{"formula": "amorphous Al₂O₃ with 7.2 OH groups/nm²", "case": "surface O atom (bonded to H and 2 Al, and to Ta of the adsorbate; donating an H bond to O; 1.4 Å below the adsorbate-free surface's top heavy atom) beside intact adsorbed TaF5, coverage 0.90 per nm²", "xc": "PBEsol ΔSCF on r2SCAN+rVV10 geometries", "remark": "its lab check passed, but had no case like this; one small patch, and a learned potential made the glass; the surface is metastable, as it has a lower form; a bond of the surface opens", "EB(O 1s) (adsorbate-free surface E_vac = 0, calibrated to one experimental line) [eV]": 536.94, "O 1s core-level shift with respect to the substrate line [eV]": 0.90}